Simulation summary

Q: What does RS-DDH give for SnLa2SrO6 [R-3]?
A: The theoretical min. direct gap is 6.445 eV.

Task: estimate the HSE result for potassium pentaselenide [C2/m].
Answer: theoretical min. direct gap 1.734 eV